DFT results

near-interface O vacancy complexed with 2 H atoms at SiO2/GaN(1-100), a-SiO2 side of interface 1, d = 0.7 Å; HISS (remark: one site in one model; a metastable level in HSE06; the passivant doesn't stay bonded at the defect; the same calculation in HSE06 missed its lab check); +4/+3 CTL relative to the GaN VBM: 1.76 eV